Calculated properties

Y3Cu4Si2 [C2/m]
functional: r2SCAN
plasma frequency: 3.49 eV
Fermi velocity v$_F$ (rms): 4.71 ×10⁵ m/s
product of resistivity and mean free path: 21.6 ×10⁻¹⁶ Ω m²
smallest intraband plasma frequency: 2.98 eV
maximum plasma frequency: 3.86 eV
figure of merit ρλ along the optimal transport axis: 18.8 ×10⁻¹⁶ Ω m²

Ba$_2$MgZn$_4$Al$_3$ [P$\bar{4}$m2]
functional: r2SCAN
plasma frequency: 4.50 eV
Fermi velocity v$_F$ (rms): 6.51 ×10⁵ m/s
product of resistivity and mean free path: 16.5 ×10⁻¹⁶ Ω m²
smallest intraband plasma frequency: 4.16 eV
maximum plasma frequency: 4.66 eV
figure of merit ρλ along the optimal transport axis: 15.0 ×10⁻¹⁶ Ω m²

Zr$_2$CoGa$_2$ [C2/m]
functional: r2SCAN
plasma frequency: 1.93 eV
Fermi velocity v$_F$ (rms): 2.02 ×10⁵ m/s
product of resistivity and mean free path: 29.8 ×10⁻¹⁶ Ω m²
smallest intraband plasma frequency: 1.56 eV
maximum plasma frequency: 2.39 eV
figure of merit ρλ along the optimal transport axis: 20.5 ×10⁻¹⁶ Ω m²

Hf$_6$Pt$_7$Al$_{16}$ [Fm$\bar{3}$m]
functional: r2SCAN
plasma frequency: 2.81 eV
Fermi velocity v$_F$ (rms): 4.20 ×10⁵ m/s
product of resistivity and mean free path: 30.8 ×10⁻¹⁶ Ω m²

Sr$_2$PdP [P2$_1$/m]
functional: r2SCAN+rVV10
plasma frequency: 2.03 eV
Fermi velocity v$_F$ (rms): 2.62 ×10⁵ m/s
product of resistivity and mean free path: 33.5 ×10⁻¹⁶ Ω m²
smallest intraband plasma frequency: 1.19 eV
maximum plasma frequency: 2.70 eV
figure of merit ρλ along the optimal transport axis: 20.8 ×10⁻¹⁶ Ω m²

BaPt$_3$GaSi [Cmcm]
functional: r2SCAN
plasma frequency: 4.36 eV
Fermi velocity v$_F$ (rms): 7.33 ×10⁵ m/s
product of resistivity and mean free path: 20.6 ×10⁻¹⁶ Ω m²
smallest intraband plasma frequency: 2.28 eV
maximum plasma frequency: 5.81 eV
figure of merit ρλ along the optimal transport axis: 13.2 ×10⁻¹⁶ Ω m²

ScZr$_2$Te$_4$ [C2/m]
functional: r2SCAN+rVV10
plasma frequency: 2.34 eV
Fermi velocity v$_F$ (rms): 3.51 ×10⁵ m/s
product of resistivity and mean free path: 33.7 ×10⁻¹⁶ Ω m²
smallest intraband plasma frequency: 1.47 eV
maximum plasma frequency: 2.83 eV
figure of merit ρλ along the optimal transport axis: 22.6 ×10⁻¹⁶ Ω m²

Ba$_8$Ag$_2$In$_3$ [Cmmm]
functional: r2SCAN
plasma frequency: 1.98 eV
Fermi velocity v$_F$ (rms): 2.76 ×10⁵ m/s
product of resistivity and mean free path: 37.7 ×10⁻¹⁶ Ω m²
smallest intraband plasma frequency: 1.61 eV
maximum plasma frequency: 2.13 eV
figure of merit ρλ along the optimal transport axis: 32.1 ×10⁻¹⁶ Ω m²

Ti$_6$CON [P4$_2$nm]
functional: r2SCAN
plasma frequency: 2.99 eV
Fermi velocity v$_F$ (rms): 3.01 ×10⁵ m/s
product of resistivity and mean free path: 17.3 ×10⁻¹⁶ Ω m²
smallest intraband plasma frequency: 2.44 eV
maximum plasma frequency: 3.87 eV
figure of merit ρλ along the optimal transport axis: 10.6 ×10⁻¹⁶ Ω m²

Ni$_3$Pd$_2$Pt [P$\bar{1}$]
functional: r2SCAN
plasma frequency: 4.80 eV
Fermi velocity v$_F$ (rms): 3.53 ×10⁵ m/s
product of resistivity and mean free path: 10.3 ×10⁻¹⁶ Ω m²
smallest intraband plasma frequency: 4.31 eV
maximum plasma frequency: 5.11 eV
figure of merit ρλ along the optimal transport axis: 9.02 ×10⁻¹⁶ Ω m²

WRh$_5$Pt$_2$ [I4/mmm]
functional: r2SCAN
plasma frequency: 5.34 eV
Fermi velocity v$_F$ (rms): 5.16 ×10⁵ m/s
product of resistivity and mean free path: 9.43 ×10⁻¹⁶ Ω m²
smallest intraband plasma frequency: 4.16 eV
maximum plasma frequency: 5.84 eV
figure of merit ρλ along the optimal transport axis: 8.06 ×10⁻¹⁶ Ω m²

La$_2$Pt$_4$AgAl$_3$ [P$\bar{4}$m2]
functional: r2SCAN
plasma frequency: 4.04 eV
Fermi velocity v$_F$ (rms): 4.52 ×10⁵ m/s
product of resistivity and mean free path: 14.9 ×10⁻¹⁶ Ω m²
smallest intraband plasma frequency: 2.88 eV
maximum plasma frequency: 4.51 eV
figure of merit ρλ along the optimal transport axis: 11.6 ×10⁻¹⁶ Ω m²